With DFT-r2SCAN, we obtain for NiRh2F9 (P321) a shear modulus G of 34 GPa and a Young's modulus of 81 GPa.
With DFT-HSE06, we obtain for Hf2TiO6 (Pbcn) a calculated bandgap of 5.12 eV.
Calculations on BaAg2S2 (P-3m1) with DD-r²SCANH with spin-orbit coupling yield an offset of the lowest direct gap above the band gap computed with DD-r²SCANH of 0.00 eV.
With DFT-r2SCAN, we obtain for TmNbSi (P4/nmm) a theoretical density of 7.98 g/cc, an E_hull (compound itself excluded from the hull) of -33 meV/atom and a total density of states (TDOS) at EF of 0.39 per eV per atom.